Formula, Space group, System, Theory, Result
Sn0.762W0.238S2, No. 164, randomly substituted solid solution, r2SCAN+rVV10, average magnitude of the local W spin moment (atomic spheres) 0.12 μ_B
sinoite (disilicon dinitride oxide), -, complex formed by substitutional B on the Si site and substitutional P on the Si site (B_{Si}–P_{Si}), DFT-HSE06, "binding energy (Fermi energy at the valence band edge, energy cost of separating the pair) -0.04 eV; binding energy (Fermi energy at mid-gap, energy cost of separating the pair) 1.07 eV; binding energy (neutral pair from neutral constituents, energy cost of separating the pair) 5.38 eV"